formula & case & functional & remark & result \\
\hline
hydroxylated monoclinic HfO2(-111), with 2.3 terminal OH and 2.3 bridging OH per nm² & surface Hf atom (bonded to 6 O, and to O of the adsorbate; 1.6 Å below the adsorbate-free surface's top heavy atom) beside the adsorbed product of the step O-H* + O-Hf(OH)3* → (O)2Hf(OH)2* + H2O (earlier: HfCl4 binds at O-H and loses Cl as HCl, then H2O replaces the grafted group's Cl with OH, releasing HCl (three times)), coverage 0.76 per nm² & HSE06 ΔSCF on r²SCAN+rVV10 geometries & its lab check passed, but had no case like this; the product may have lower forms; less sure for a transition metal in a compound & Hf 4f7/2 core-level shift with respect to the substrate line 0.33 eV \\
α-cristobalite SiO2(101) with 4.9 single silanols per nm² & Hf atom (in BCl3HHfO2; bonded to 2 O and 3 Cl, and to O of the surface) of the adsorbed product of the step B-O-H* + HfCl4 → B-O-HfCl3* + HCl (earlier: BCl3 binds at O-H and loses Cl as HCl, then H2O replaces the grafted group's Cl with OH, releasing HCl (twice)), coverage 0.61 per nm² & HSE06 ΔSCF on r²SCAN+rVV10 geometries & not checked against measurements; the product may have lower forms; less sure for a transition metal in a compound & Hf 4f7/2 XPS peak shift in binding energy, referenced to Hf with 4 bonded Cl neighbours in HfCl$_{4}$ vapour -1.28 eV \\